Simulation summary

Crystal & Space group & System & Theory & Defect's deepest level by HSE06, from the nearer band edge [eV] \\
\hline
Sr5W3O14 & Aea2 & Ti on Sr's site & the study of a defect in HSE06 (with r2SCAN's lattice and size correction) & 0.77 \\